Q: What does PBEsol+D3 give for the (100) surface of LiSrBi [P4/nmm] (9.6 Å film) (remark: doubtful: it includes the strain energy of another functional's geometry)?
A: The surface energy is 0.9 J/m2.

Q: What does DFT (PBEsol) give for a (010) slab of ordered In$_{0.6}$Al$_{0.4}$P [Cm] (8.1 Å thick film)?
A: The surface energy is 0.8 J/m2.

Task: estimate the PET-OMat-S (machine-learned potential) result for the (001) surface of rock-salt YSb [Fm-3m] (9.2 Å film).
Answer: surface energy 0.5 J/m2

Task: estimate the r2SCAN+SOC result for a (100) slab of Pd$_{5}$Au [C2/m] (11.3 Å thick film).
Answer: surface energy 1.4 J/m2

Task: estimate the DFT (PBEsol) result for a (11$\bar{2}$0) slab of Mn$_{4}$GaC$_{2}$As [P$\bar{6}$m2] (7.3 Å thick film).
Answer: surface energy 2.0 J/m2

Task: estimate the DFT (r2SCAN) result for a (110) slab of Zr$_{4}$CN$_{3}$ [P4/mmm] (4.6 Å thick film).
Answer: surface energy 1.7 J/m2

Q: What does HISS give for a (001) slab of Ti$_{5}$TaRu$_{6}$ [Immm] (6.5 Å thick film) (remark: doubtful: it includes the strain energy of another functional's geometry)?
A: The surface energy is 3.2 J/m2.

Task: estimate the DFT (PBEsol) result for a (11$\bar{2}$0) slab of Hf$_{2}$ZrC$_{2}$N [P3m1] (8.1 Å thick film).
Answer: surface energy 3.5 J/m2

Task: estimate the DFT (LDA) result for a (110) slab of Ca$_{2}$BiF [P2$_{1}$/c] (10.6 Å thick film) (remark: doubtful: it includes the strain energy of another functional's geometry).
Answer: surface energy 0.7 J/m2

Q: What does DFT (LDA) give for the (311) surface of NiSi2 [Fm-3m] (19.5 Å film) (remark: doubtful: it includes the strain energy of another functional's geometry)?
A: The surface energy is 1.6 J/m2.

Task: estimate the MACE-MPA-0 (machine-learned potential) result for a (010) slab of Ca$_{2}$Mn$_{2}$P$_{2}$N [C2/m] (5.5 Å thick film).
Answer: surface energy 1.3 J/m2

Q: What does r2SCAN+rVV10 give for a (100) slab of MgLa$_{2}$Y [I$\bar{4}$m2] (7.4 Å thick film) (remark: doubtful: it includes the strain energy of another functional's geometry)?
A: The surface energy is 0.9 J/m2.

Q: What does DFT (LDA) give for a (110) slab of KBaSb [F$\bar{4}$3m] (14.4 Å thick film) (remark: doubtful: it includes the strain energy of another functional's geometry)?
A: The surface energy is 0.4 J/m2.

Task: estimate the r2SCAN+rVV10 result for a (010) slab of Ca$_{4}$PdIn [C2/c] (13.8 Å thick film) (remark: doubtful: it includes the strain energy of another functional's geometry).
Answer: surface energy 0.6 J/m2

Q: What does MS-B86bl give for a (001) slab of NbCuTe$_{2}$ [P2$_{1}$/m] (20.6 Å thick film) (remark: doubtful: it includes the strain energy of another functional's geometry)?
A: The surface energy is 0.4 J/m2.

Task: estimate the hybrid DFT (HSE06) result for a (001) slab of Ba$_{2}$In$_{2}$O$_{5}$ [C2/m] (5.9 Å thick film).
Answer: surface energy 1.1 J/m2